Calculated properties

additional Rh atom in F-doped silica glass (SiOF) with 7% F, charge +2, Fermi level at the gap centre, ⟨lowest-energy site⟩ averaged over the simulation cells by r²SCAN (remark: not checked against measurements; the glass is a bond-switching model) => dissolution energy relative to bulk Rh 6.41 eV, insertion energy relative to an isolated Rh atom 1.00 eV
Ni2TiIn (Fm-3m), r2SCAN-relaxed structure by r2SCAN + Boltzmann transport with a constant mean free path (remark: not checked against measurements; the lattice has imaginary phonons at 295 K in one or more functionals) => orbital MR (B ⊥ I, Bλ = 100 T nm, three-axis average) 1.3 %, orbital MR (B ⊥ I, Bλ = 1000 T nm, three-axis average) 39 %, orbital contribution to the longitudinal magnetoresistance at Bλ = 100 T nm, averaged over x, y and z 0.90 %, orbital contribution to the longitudinal magnetoresistance at Bλ = 1000 T nm, averaged over x, y and z 14 %
reaction Ni(tmeda)Cl2(g) + [Al(CH3)3]2(g) → Ni(s) + 2 Al(CH3)2Cl(g) + tmeda(g) + C2H2(g) + 2 H2(g), tmeda: tetramethylethylenediamine by CCSD(T) with measured sublimation enthalpies => enthalpy change of the reaction at 298 K 2.73 eV
CaNi2As2 (I4/mmm), r2SCAN-relaxed structure by LAK + Boltzmann transport with a constant relaxation time (remark: the same calculation in r2SCAN missed its lab check on Hall coefficients for a constant mean free path) => weak-field ordinary Hall coefficient at 295 K with the magnetic field along the a axis 1.12 ×10⁻¹⁰ m³/C, ordinary Hall coefficient R_0 in the low-field limit (T = 295 K, H ∥ c, negative for electrons) -0.471 ×10⁻¹⁰ m³/C, orientationally averaged weak-field ordinary Hall coefficient at 295 K 0.592 ×10⁻¹⁰ m³/C
dissociative electron attachment to gas-phase GeHBr2 yielding GeHBr⁻ + Br by PBE0-D3(BJ)//ωB97X-D3(BJ) (remark: not checked against measurements) => thermodynamic energy threshold E_thr at 0 K 0.72 eV
bare TiN(100) versus amorphous SiO2 with 4.1 OH per nm², initial uptake of tricarbonyl(cycloheptatriene)molybdenum after the inhibitor butanal (100 Pa; a layer with a one-molecule gap in each cell wherever it stays), precursor at 10 Pa by transition-state theory on r2SCAN+rVV10 (no better than guessing on published processes) (remark: this method missed its lab check on sticking probabilities; first steps on ideal surfaces, not a film's selectivity; one patch of a glass that a learned potential made; the limits are for a further step that takes 1 s or no time; the slab has a lower form; this approach missed its lab check on selectivity; uptake on SiO2 may be too low; uptake on TiN(100) is rough) => lower-bound estimate of the decadic logarithm of the uptake-rate ratio of TiN(100) to SiO2 at 250 °C -12.6, lower-bound estimate of the decadic logarithm of the uptake-rate ratio of TiN(100) to SiO2 at 350 °C -10.6, upper limit of the common logarithm of the ratio of the uptake rate on the (100) surface of TiN to that on SiO2 at 250 °C -9.9, upper limit of the common logarithm of the ratio of the uptake rate on the (100) surface of TiN to that on SiO2 at 350 °C -6.2
clean TiN(100), inhibitor layer of butyl(dimethylamino)dimethylsilane (bound by SiMe2(nBu)(NMe2) → SiC8H20N* + ½ H2), simulation cell cross-section 1.78 nm² by r2SCAN+rVV10 (remark: this method missed its lab check on layers' densities and losses; this layer may not form) => saturated surface coverage, with filling stopped when sites run out or the energy gain per further molecule is more than 0.5 eV below that of the first 1.7 molecules per nm²
clean C54-TiSi2(001) surface, reaction aniline → C6H6N* + H* (by C-H scission), 1.57 nm² surface unit cell, gas-phase pressure of 10 Pa by transition-state theory on rev-vdW-DF2//r2SCAN+rVV10 (remark: this method missed its lab check on sticking probabilities; includes a rearrangement of the surface; the slab has a lower form; with estimated vibrations) => log10(k/s⁻¹) from the adsorbed state at 250 °C 3.1
MgO (Fm-3m), substitutional As impurity at the O site (As(O)), charge state +1, 2 unpaired electrons, free-carrier scattering neglected by r2SCAN + T-matrix and Boltzmann transport (remark: this method missed its lab check on dopants that give free carriers; the defect's scattering is probably a little low; leaves out scattering by the defect's spin or reorientation) => defect concentration giving Δκ_L/κ_L,0 = −10% at 300 K 1.3e+19 cm⁻³, defect concentration giving Δκ_L/κ_L,0 = −50% at 300 K 2e+20 cm⁻³
hydroxylated α-Al2O3(0001), with 15.3 bridging OH per nm², band of the O-H stretch of hydrogen-bonded OH bonded to two Al (2 modes per cell) at the reacting site before the step O-H* + MoCl5 → O-MoCl4* + HCl, 1.4 nm² cell by r2SCAN+rVV10 (remark: such values missed their lab check in r2SCAN+rVV10) => intensity-weighted band centre (harmonic) 3581 cm^-1, ω_harm (D in place of H) 2607 cm^-1
reaction cyclo[C(CH3)CH2CH2CHCH]* → MeCpH* + H* on Rh(111), MeCpH: 1-methylcyclopentadiene by r2SCAN+rVV10//rev-vdW-DF2 (remark: not checked against measurements; the slab's lower magnetic state isn't used) => ΔE of reaction with adsorbates at infinite separation -0.48 eV
CdTe (F-43m), coherent twin boundary on (111), a rotation twin, under 2% tensile biaxial strain in the plane by r²SCAN => excess volume per unit fault area, ΔV/A 0.013 Å, change in electron potential energy across the fault in the direction of the cation face 0.016 eV
reaction cyclo[CH(SiI)CHCHCHCH]* → cyclo[CH(Si)CHCHCHCH]* + I* on Si-terminated TiSi(210) (axes b < c < a) by RPBE//rev-vdW-DF2 => intrinsic activation energy of the surface step, from the adsorbed reactant 1.16 eV
[Ta(C4H3O6)(OH)3]− in water, distorted octahedral, singlet, ligand bound by 1 alcohol O and 2 carboxyl O, protonated at alcohol O; ligand, in any protonation state: L-tartrate by B3LYP-D4/C-PCM with no outer waters => internuclear distance between the most positively charged H and the O bonded to it 0.969 Å, E_ZPE 310.1 kJ/mol, ligancy of Ta 6
gas-phase dissociative ionization e⁻ + CF3CH=CHF → CF3 + CHF=CH⁺ (rearranged) + 2 e⁻, parent molecule: (E)-1,3,3,3-tetrafluoropropene by ωB97M-V//ωB97X-D3(BJ) => thermodynamic energy threshold E_thr at 0 K 13.37 eV
methylated amorphous SiO2 (a model of SiOCH), with 2.8 Si-CH3 and 1.4 OH per nm², reaction O-H* + Ru(cymene)(chd) → O-Ru(cymene)(chd·H)* (Ru(cymene)(chd) = (1,3-cyclohexadiene)(p-cymene)ruthenium) at a full inhibitor layer of (dimethylamino)trimethylsilane (bound by SiMe3(NMe2) + H* → SiC3H9* + C2H7N; 0.7 per nm²), 1.45 nm² cell, gas at 10 Pa by transition-state theory on rev-vdW-DF2//r2SCAN+rVV10 (remark: not checked against measurements; from a constrained structure, not a true saddle; one patch of a glass that a learned potential made; the product can fall back, so it assumes a further step that takes 1 s; the slab may have a lower form; with estimated vibrations) => log10 of the site-normalized net reaction rate in s⁻¹ at 150 °C, with competing channels neglected -15.6, log10 of the site-normalized net reaction rate in s⁻¹ at 250 °C, with competing channels neglected -14.9, log10 of the site-normalized net reaction rate in s⁻¹ at 350 °C, with competing channels neglected -15.1